Calculated properties

Ge₅S₂Se₂Te (R3m, no. 160), neutral Se_S center (site 1 of 2), simulation box of 40 atoms by hybrid DFT (HSE06) → average nearest-neighbor outward relaxation at the defect site 0.049 Å, max. displacement of host atoms 0.071 Å
Ba2SeTe (Pmmn) by PET-OMAD-S (machine-learned potential) → formation energy per atom -1.88 eV per atom
In2GaP3 (P-4m2), neutral H interstitial, 24-atom cell by DFT (r2SCAN) → max. displacement of host atoms 1.176 Å
BiScSe (P4/nmm, no. 129), neutral Hᵢ center, simulation box of 24 atoms by MS-PBEl → DOS within ~0.4 eV of EF 0.492 states/eV per atom
Al₃Ni₃PtCo (P4mm, no. 99), neutral V_Al center (site 1 of 3), simulation box of 32 atoms by DFT-PBEsol → DOS within ~0.4 eV of EF 0.715 states/eV per atom
ZnCu₂Zr (Fm3̄m, no. 225), (110)-oriented surface, 10.8 Å thick film by DFT (r2SCAN) → nearest-neighbor distance averaged over all atoms 2.607 Å, separation of the film's two opposite outermost atomic planes 8.913 Å, shortest interatomic distance d_min 2.550 Å
Al₃Pt₂Rh (P4/mmm, no. 123), (110)-oriented surface, 10.3 Å thick film by DFT (r2SCAN) → surface energy per unit area 1.44 J/m2
Ti4Co (I4/m), (100) surface, 14.0 Å film by hybrid DFT (HSE06) (remark: doubtful: it includes the strain energy of another functional's geometry) → surface energy per unit area 2.23 J/m2
SnGe₃ (R3m, no. 160), neutral V_Sn center (site 2 of 2), simulation box of 32 atoms by r2SCAN+SOC → DOS within ~0.4 eV of EF 0.213 states/eV per atom
BiSnLa₆ (P4/mmm, no. 123), In_Sn center, 1 out of 4 by r2SCAN+SOC → DOS within ~0.4 eV of EF 1.190 states/eV per atom
NaFrS (Cmcm, no. 63) by r2SCAN+rVV10 (remark: doubtful) → hole effective mass (harmonic mean over directions) 1.221 m_0
Cr₂Ba₃O₈ (R3̄m, no. 166), Ca_Ba center (6-fold site), 1 out of 6 by DFT-PBEsol → energy of substitution 0.65 eV